Computed values

With optB88-vdW, we obtain for a two-dimensional crystal of rhombohedral Ga₂Se₂Te (R3̄m, rhombohedral) (3-layer) a work function of 5.50 eV.
With r2SCAN+SOC, we obtain for a (100) slab of monoclinic ordered W₀.₅Mo₀.₅ (C2/m, monoclinic) (4.4 Å thick film) a work function of 4.53 eV.
Calculations on a two-dimensional crystal of 1T-TiSSe (1-layer slab) with PBEsol yield a work function of 5.50 eV.
Calculations on a (010) slab of orthorhombic IrGe (Pnma, orthorhombic) (5.3 Å thick film) with r2SCAN yield a work function of 4.90 eV.
Calculations on a (111) slab of fluorite-type nickel disilicide (18.9 Å thick film) with LDA yield a work function of 4.74 eV. Experimentally, NiSi2 (Fm-3m) has a work function of 5.03 eV.
Calculations on the (100) surface of BaAl4 (I4/mmm) (6.8 Å film) with PBEsol yield a work function of 3.68 eV.
With PBEsol, we obtain for a (110) slab of bcc indium metal (13.1 Å thick film) a work function of 3.95 eV. As measured, In (I4/mmm) has a work function of 4.09 eV (polycrystal, photoelectric effect).
Calculations on the (0001) surface of hcp Pb (P63/mmc) (11.7 Å film) with PBE yield a work function of 3.81 eV. Experimentally, Pb (Fm-3m) has a work function of 4 eV (value at 0 K).
Calculations on a (110) slab of tetragonal RhPd (P4/mmm, tetragonal) (5.8 Å thick film) with PBEsol yield a work function of 5.11 eV.
With PBE, we obtain for a thin (112̄0)-oriented layer of AsP (approximately 9 Å thick, with Sb on the outermost As sites) a work function of 4.44 eV.
Calculations on a (101̄0) slab of hexagonal LaPtIn (P6̄2m, hexagonal) (6.6 Å thick film) with r2SCAN yield a work function of 2.64 eV.
Calculations on a two-dimensional crystal of trigonal TiS₂ (titanium(IV) sulfide) (P3̄m1, trigonal) (3-layer) with LDA yield a work function of 6.08 eV.
Calculations on a (100) slab of tetragonal FeYAsS (P4/nmm, tetragonal) (6.7 Å thick film) with PBE yield a work function of 4.65 eV.
Calculations on a (110) slab of tetragonal BaMnAu₂ (P4/mmm, tetragonal) (9.7 Å thick film) with rVV10 yield a work function of 2.89 eV.
Calculations on a (001) film of Cu (about 7 Å thick, with Sb for the outermost Cu) with PBE+D3(BJ) yield a work function of 3.13 eV.
With AM05, we obtain for a (010) slab of monoclinic Cu₂NiSn (P2₁/m, monoclinic) (6.4 Å thick film) a work function of 4.53 eV.
Calculations on a (010) slab of orthorhombic WTiO₄ (Cmmm, orthorhombic) (3.4 Å thick film) with r2SCAN yield a work function of 4.62 eV.
Calculations on the (001) surface of Te (Pm-3m) (9.6 Å film) with LDA yield a work function of 4.71 eV. Measurements on Te (phase not stated) find a work function of 4.95 eV (listed as electronic, not thermal, work function).
With optB86b-vdW, we obtain for a (001) slab of orthorhombic Sr₂CuO₃ (distrontium copper trioxide) (Immm, orthorhombic) (18.8 Å thick film) a work function of 2.40 eV.
Calculations on a (010) slab of orthorhombic Ta₂WCN₂ (Amm2, orthorhombic) (13.8 Å thick film) with PBE yield a work function of 4.43 eV.
Calculations on the (100) surface of AuCuBi (P4/nmm) (6.3 Å film) with PBE yield a work function of 4.39 eV.
With PBEsol, we obtain for a (112̄0) slab of pilsenite (Bi₄Te₃) (11.1 Å thick film) a work function of 4.29 eV.
Calculations on a (110) slab of cubic NaIn (Pm3̄m, cubic) (8.0 Å thick film) with PBE yield a work function of 3.24 eV.
With PBE, we obtain for a (111) slab of L12 LaPd₃ (9.6 Å thick film) a work function of 3.45 eV.
With PBEsol, we obtain for a (100) slab of monoclinic RuNiGeSi (P2₁, monoclinic) (9.4 Å thick film) a work function of 4.36 eV.
Calculations on a (0001) slab of C40 niobium disilicide (11.0 Å thick film) with PBE yield a work function of 4.04 eV. In the lab, NbSi2 (P6222) shows a work function of 4.19 eV (298 K).
Calculations on a (100) slab of CrB-type strontium monosilicide (Cmcm, orthorhombic) (7.2 Å thick film) with PBE+D3 yield a work function of 3.34 eV.
With PBEsol, we obtain for a (110) film of CoAl (about 10 Å thick, with Ti for the outermost Al) a work function of 4.72 eV.
Calculations on a (110) slab of tetragonal TiHfCN (P4/mmm, tetragonal) (6.8 Å thick film) with PBE yield a work function of 3.09 eV.
Calculations on the (11-20) surface of gamma-MoC (P-6m2) (8.7 Å film) with PBEsol yield a work function of 4.32 eV. When MoC (phase not stated) is measured, the work function is 3.8 eV.
With PBEsol, we obtain for a (010) slab of marcasite-type ruthenium diantimonide (16.7 Å thick film) a work function of 4.73 eV.
Calculations on a (112̄0) slab of rhombohedral LiOsO₃ (lithium osmate) (R3̄c, rhombohedral) (10.2 Å thick film) with PBE yield a work function of 5.30 eV.